{"compound": "reaction Al(CH3)2* + RuCl4* → Al(CH3)2Cl* + RuCl3* on the Al-terminated RuAl(100) surface", "method": "harmonic transition-state theory on rev-vdW-DF2", "remark": "this method missed its lab check on barriers; a bond is so stretched that an adsorbate may be little more than its pieces", "log10 kb (s⁻¹ per site, unit coverages) at 300 °C": 4.4}
{"compound": "gaseous NbF2Cl2", "system": "name: dichlorodifluoroniobium", "method": "ωB97M-V//ωB97X-D3(BJ)", "remark": "not checked against measurements; a ground state's spin is unsure", "EA (adiabatic) [eV]": 2.00, "negative-ion vertical detachment energy [eV]": 2.60}
{"compound": "gas-phase reaction SnMe3(iPr) → SnHMe3 + propene", "method": "ωB97M-V//PBE0-D3(BJ)", "remark": "not checked against measurements", "one-step activation enthalpy at 298 K [kJ/mol]": 330.0, "single-step Gibbs free energy barrier at 298 K and 1 bar [kJ/mol]": 330, "single-step Gibbs free energy barrier at 500 K and 1 bar [kJ/mol]": 329, "single-step Gibbs free energy barrier at 700 K and 1 bar [kJ/mol]": 328}
{"compound": "dehydrated amorphous SiO2 with strained, exposed Si sites and 1.4 free OH/nm²", "system": "C atom (in C6H15O3Si; bonded to 3 H and C; one of 3 alike) of reacted Si(OEt)4 (split into C6H15O3Si (on O) and C2H5O (on Si)), coverage 0.69 per nm²", "method": "r²SCAN ΔSCF on r²SCAN+rVV10 geometries", "remark": "its lab check passed, but had no case like this; one small patch, and a learned potential made the glass; the surface is metastable, as it has a lower form; other products may be lower", "C 1s XPS binding energy referred to the vacuum level of the surface before adsorption and calibrated to a single measured peak [eV]": 290.67}
{"compound": "amorphous Si3N4 with surface densities of 4.3 NH2 and 4.3 NH per nm²", "system": "reaction Ru(tmm)(CO)3 → Ru(tmm)(CO)2* + CO (Ru(tmm)(CO)3 = tricarbonyl(trimethylenemethane)ruthenium) at a full inhibitor layer of butyltrihydroxysilane (bound by Si(nBu)(OH)3 + NH2* → SiC4H11O3* + NH3; 3.4 per nm²), less one molecule per cell,, 1.16 nm² cell, gas at 10 Pa", "method": "transition-state theory on rev-vdW-DF2//r²SCAN+rVV10", "remark": "not checked against measurements; its edge-sharing tetrahedra may be unusually reactive; one patch of a glass that a learned potential made; the reference layer relaxed to a lower form; the slab has a lower form; with estimated vibrations", "log10 of the rate constant from the adsorbed state in s⁻¹ at 250 °C": -8.3}
{"compound": "amorphous In-Ga-Zn oxide (In:Ga:Zn = 2:1:3)", "system": "O atom (bonded to 2 In, 1 Ga and 1 Zn; 3.38 Å from the defect) at interstitial H (charge -1; as H on metal; nearest metals In at 1.7 Å, Ga at 2.6 Å, Zn at 2.7 Å, Ga at 2.8 Å and Zn at 3.1 Å)", "method": "r2SCAN meta-GGA", "remark": "not checked against measurements; a learned potential made the glass; usually not the lowest form at this charge; includes a lasting rearrangement of the glass; without the cell's charged background, about 0.2 eV higher per unit of positive charge; with the core hole its sign may differ", "initial-state contribution to the O 1s binding energy shift from the average over O atoms in the defect-free film [eV]": -0.06, "O 1s binding energy shift in the initial-state approximation, relative to the same atom without the defect [eV]": -0.02}
{"compound": "gas-phase reaction TaF5 + H2S → TaF4(SH) + HF", "method": "PBE0-D3(BJ)", "transition-state imaginary wavenumber (magnitude) [cm⁻¹]": 626, "d(S-H) of the breaking bond in the transition state [Å]": 1.654, "d(Ta-F) of the breaking bond in the transition state [Å]": 2.135, "F-H distance of the forming bond at the TS [Å]": 1.147, "Ta-S distance of the forming bond at the TS [Å]": 2.584}
{"compound": "N on O's site in amorphous In-Ga oxide (In:Ga = 2:1)", "system": "at an O site originally bonded to Ga at 1.83 Å, In at 2.03 Å, In at 2.11 Å", "method": "r2SCAN meta-GGA", "remark": "a learned potential made the glass; not checked against measurements, and a related check on crystals missed; one site in one model", "ΔE for filling V_O with ½N2 (q = 0 → -1, EF = E_CBM, negative if favorable) [eV]": 0.83, "ΔE for filling V_O with ½N2 (q = +2 → -1, EF = E_CBM, negative if favorable) [eV]": 1.47}
{"compound": "gas-phase reaction HfI2 → HfI + I", "method": "a collision-limit estimate on PBE0-D3(BJ)", "remark": "not checked against measurements; spin-orbit coupling is treated only roughly", "log10 of the upper limit to the high-pressure-limit rate constant (s⁻¹) at 200 °C": -25.2, "log10 of the upper limit to the high-pressure-limit rate constant (s⁻¹) at 300 °C": -17.9, "log10 of the upper limit to the high-pressure-limit rate constant (s⁻¹) at 400 °C": -12.7}
{"compound": "clean Ru(0001) slab relative to AlN(0001) with NH3 on one quarter of the topmost Al atoms and NH2 on all the others", "system": "initial uptake of bis(ethylcyclopentadienyl)ruthenium after the inhibitor butylphosphonic acid (100 Pa; a full layer wherever it stays), precursor at 10 Pa", "method": "transition-state theory on rev-vdW-DF2//r²SCAN+rVV10 (no better than guessing on published processes)", "remark": "this method missed its lab check on sticking probabilities; first steps on ideal surfaces, not a film's selectivity; this approach missed its lab check on selectivity; uptake on AlN may be too low; uptake on Ru(0001) may be too low", "log10 of the ratio of the uptake rate on Ru(0001) to that on AlN at 150 °C": -49.5, "log10 of the ratio of the uptake rate on Ru(0001) to that on AlN at 250 °C": -40.3}
{"compound": "amorphous HfO2 surface bearing 6.7 OH groups per nm²", "system": "reaction [C4H4N]* + HfCl4 → Cl* + [C4H4N]HfCl3 at a full inhibitor layer of pyrrole (bound by pyrrole + OH* → C4H4N* + H2O; 3.3 per nm²), less one molecule per cell,, 1.19 nm² cell, gas at 10 Pa", "method": "transition-state theory on HSE06-D3(BJ)//r²SCAN+rVV10", "remark": "not checked against measurements; in the adsorbed product the ligand only bridges to the surface; one patch of a glass that a learned potential made; the separated products may be too high; with estimated vibrations", "activation energy from the local Arrhenius slope for gaseous product desorption at 250 °C [eV]": 1.04, "log10(k_des/s⁻¹) of the gaseous product at 250 °C": 8.5}
{"compound": "amorphous In-Ga-Zn oxide (In:Ga:Zn = 2:3:1)", "system": "In atom (bonded to 5 O at 2.08 to 2.22 Å), defect-free, quenched sample 1", "method": "r²SCAN with semicore states", "remark": "such values missed their lab check, which had only other elements; a learned potential made the glass", "¹¹⁵In quadrupolar coupling constant C_Q [MHz]": 216}
{"compound": "atomic S adsorbed on hydroxylated monoclinic ZrO2(-111), with 4.5 bridging OH per nm²", "system": "coverage 0.75 per nm²", "method": "r²SCAN+rVV10", "surface deformation energy [eV]": 0.69, "adsorbate-slab interaction energy, excluding deformation energies [eV]": -3.11, "non-local van der Waals contribution to the adsorption energy [eV]": -0.21, "change in zero-point vibrational energy on adsorption [eV]": 0.05, "highest adsorbate harmonic frequency [cm⁻¹]": 704}
{"compound": "CH2CHOH/Ir(111)", "method": "r²SCAN+rVV10//rev-vdW-DF2", "remark": "the same calculation in rev-vdW-DF2 missed its lab check", "adsorption energy E_ads (negative = bound) [eV]": -1.83, "formation energy referenced to gas-phase CH4, H2O and H2 [eV]": 1.45}
{"compound": "a-InGaZnO4", "system": "In atom (bonded to 5 O; 2.87 Å from the defect) at an O vacancy (charge 0; the missing O was bonded to 1 In, 1 Ga and 1 Zn; nearest metals Zn at 1.7 Å, Ga at 1.7 Å, In at 2.5 Å, Ga at 2.6 Å and In at 2.9 Å)", "method": "r2SCAN meta-GGA", "remark": "such values missed their lab check, which had only other elements; a learned potential made the glass; includes a lasting rearrangement of the glass", "¹¹⁵In quadrupolar coupling constant C_Q [MHz]": -241, "EFG asymmetry parameter η": 0.06}
{"compound": "dissociative electron attachment to gas-phase ZrCl2(NH2) yielding Cl⁻ and ZrCl(NH2)", "method": "PBE0-D3(BJ)//ωB97X-D3(BJ)", "remark": "not checked against measurements; a ground state's spin is unsure", "reaction threshold energy from thermochemistry at 0 K [eV]": 1.85}